r²SCAN+U predicts that Sr₃EuHf₄O₁₂ [#6] has a mean spins with what they induce (Eu) of 6.99 μB.
r²SCAN + SOC gives K2CuVSe4 [Fddd] a r2SCAN gap with the coupling of 1.16 eV.
r²SCAN+rVV10 shifted to the HSE06 gap gives Tl₂YUSe₄ [#10] a refractive index at 589 nm (along b) of 2.24, a refractive index at 589 nm (along a) of 2.29 and a refractive index at 589 nm (perpendicular to the ab plane) of 3.00.
r2SCAN gives Ag3PS3 [P21/c] a distance to the next valence band of 0.00 eV.
r²SCAN+rVV10 shifted to the HSE06 gap predicts that (NH₃OH)₂SiF₆·2H₂O [#15] has a refractive index at long wavelengths of 1.44, an electronic permittivity of 2.09, a refractive index at 589 nm of 1.45, a birefringence at long wavelengths of 0.044, a birefringence at 589 nm of 0.045 and a Abbe number of 110.
r²SCAN shifted to the HSE06 gap gives K₂NaBO₃ [#5] an onset of direct absorption at 1 per μm of 5.63 eV, a calculated onset above band gap of 1.02 eV, an onset of direct absorption at 10 per μm of 6.29 eV, a direct absorption at 589 nm of 0.00 per μm and an efficiency of an ideal solar cell 0.5 μm thick by direct absorption of 0.0 %.
r2SCAN gives Ti₆AlC₄ [#63] a shear modulus of 137 GPa, a Young's modulus of 332 GPa, a Poisson ratio of 0.21, a density of 4.53 g/cm³, a hydrostatic bulk modulus of 190 GPa and a universal anisotropy index of 0.19.
r2SCAN gives Zr4Ir3Pd [Pm] an elastic constant (C46) of -1.2 GPa.
r²SCAN+rVV10 gives CsMo3Se3 [P63/m] an elastic constant (C11) of 40.7 GPa, an elastic constant (C12) of 19.7 GPa, an elastic constant (C13) of 12.7 GPa, an elastic constant (C33) of 224 GPa and an elastic constant (C44) of 15.4 GPa.
r2SCAN predicts that HfZrSi₂O₈ [#119] has an electrons per atom (filled shells, Hf 5d) of 1.6, a band centre from the valence band top (filled shells, Hf 5d) of -3.48 eV, an electrons per atom (filled shells, Zr 4d) of 1.7, a band centre from the valence band top (filled shells, Zr 4d) of -3.42 eV, an electrons per atom (filled shells, Si 3p) of 0.8 and a band centre from the valence band top (filled shells, Si 3p) of -4.16 eV.
r2SCAN gives Y₃RuRh₂ [#65] a wavelength (dip in reflectance) of 420 nm and a reflectance (dip in reflectance) of 35 %.
r2SCAN predicts that MgIr₂Si₂ [#129] has a reflectance (450 nm) of 56 %, a reflectance (550 nm) of 54 %, a reflectance (633 nm) of 57 % and a reflectance (650 nm) of 57 %.
r2SCAN predicts that TaPd₅ [#65] has a mean Bader charge (Ta) of 1.67 e and a mean Bader charge (Pd) of -0.33 e.
r2SCAN gives BaGeReO₆ [#149] a nearest neighbours (Ge–O) of 1.90 Å, a nearest neighbours (Re–O) of 1.91 Å and a nearest neighbours (Ba–O) of 2.73 Å.
r2SCAN gives Y₂PSe [#166] a nearest neighbours (Y–P) of 2.78 Å and a nearest neighbours (Y–Se) of 2.95 Å.
r²SCAN+U gives PbCu₂(SeO₃)₃ [#2] an energy of formation of -0.99 eV per atom.
r²SCAN+U gives Ca2MnVO7 [Cm] an energy above hull of 98 meV/atom and a density of 3.10 g/cm³.
r2SCAN predicts that LaYPd₂In₄ [#38] has an energy of formation of -0.76 eV per atom.
r2SCAN predicts that Co₂Pt₃Zn [#123] has a states at the Fermi level of 0.55 per eV per atom.
r2SCAN gives TbOs2Si2 [I4/mmm] a shear modulus of 92.8 GPa, a Young's modulus of 237 GPa, a Poisson ratio of 0.28, a density of 11.8 g/cm³, a hydrostatic bulk modulus of 177 GPa and a universal anisotropy index of 0.15.
r2SCAN predicts that BaSrCuGe₃ [#69] has a states at the Fermi level of 0.15 per eV per atom.
r2SCAN predicts that Mg₂InSn₂ [#65] has a unscreened plasma energy of free electrons of 8.03 eV, a least unscreened plasma energy over polarisations of 7.33 eV, a lowest plasmon of 12.32 eV, a plasmonic quality −ε1/ε2 at 633 nm of 1.2, a sunlight absorbed by an opaque piece of 21 % and a daylight through a 10 nm film of 22 %.
r2SCAN gives La₂Co₄Ge₃P [#99] (remark: metallic, and in good metals electrons carry most of the heat) a bulk over shear modulus of 1.71, a longitudinal sound speed of 5.09 km/s, a transverse sound speed of 2.92 km/s, a mean sound speed of 3.24 km/s, a Debye temperature of 377 K and a minimum lattice thermal conductivity of 0.93 W/(m K).
r2SCAN predicts that LaYCo10 [Pmmm] has a mean Bader basin volume (La) of 19.9 Å³, a mean Bader basin volume (Y) of 14.3 Å³ and a mean Bader basin volume (Co) of 13.7 Å³.